Task: estimate the HSE06+D3 result for C₂H₆Mg [P2₁/c].
Answer: mean distance d_avg of the 2 nearest atoms from the Mg site 2.189 Å